DFT results

Formula & Symmetry & Case & Functional & Remark & Formation energy [eV/atom] & lab value \\
\hline
intermetallic Ti$_{8}$Cr & I4/mmm, tetragonal & - & MACE-MPA-0 (machine-learned potential) & - & 0.1 & - \\
copper indium antimonide Cu$_{2}$In$_{3}$Sb$_{2}$ & C2/m, monoclinic & - & DFT (PBEsol) & - & 0.1 & - \\
manganese boride MnB$_{2}$ & P6/mmm, hexagonal & - & PET-OMat-S (machine-learned potential) & - & -0.3 & formation enthalpy -94.14 kJ/mol, or -0.3252 eV/atom (298 K) \\
vanadium chromium sulfide V$_{4}$CrS$_{4}$ & I4/m, tetragonal & - & DFT (PBEsol) & - & -1.0 & - \\
Ga6AsSb5 & R3 & - & DFT (PBEsol) & - & -0.1 & - \\
TiSn2TaO6 & Fm-3m & - & SevenNet-0 (machine-learned potential) & - & -2.2 & - \\
intermetallic LiLaPd & P$\bar{6}$2m, hexagonal & - & r2SCAN meta-GGA & - & -0.6 & - \\
intermetallic CrCo$_{2}$ & Cmcm, orthorhombic & - & DFT (PBEsol) & - & 0.0 & - \\
C1 Ge1 Hf1 Nb1 & P$\bar{3}$m1, trigonal & - & r2SCAN meta-GGA & - & -0.8 & - \\
Au2CdZn & I4/mmm & - & RPA@r²SCAN & - & -0.2 & - \\
intermetallic TaIr$_{2}$In & P4/mmm, tetragonal & - & HSE06 hybrid DFT & doubtful: it includes the strain energy of another functional's geometry & -0.5 & - \\
intermetallic Ti$_{4}$RuAu & P4/mmm, tetragonal & - & LAK & doubtful: it includes the strain energy of another functional's geometry & -0.4 & - \\
nickel zinc antimonide Ni$_{9}$ZnSb$_{2}$ & I4/mmm, tetragonal & I4/mmm order with 56% unlike pairs & r²SCAN+rVV10 & doubtful: it includes the strain energy of another functional's geometry & -0.1 & - \\
Hf1 S4 Se2 Sn2 & P$\bar{3}$m1, trigonal & - & DFT (PBEsol) & doubtful: it includes the strain energy of another functional's geometry & -0.8 & - \\
cobalt platinum palladium silicide CoPt$_{2}$PdSi$_{4}$ & Pm, monoclinic & - & LAK & doubtful: it includes the strain energy of another functional's geometry & -0.5 & - \\
PbS2O8 & C2/m & - & r2SCAN meta-GGA & doubtful: it includes the strain energy of another functional's geometry & -1.2 & - \\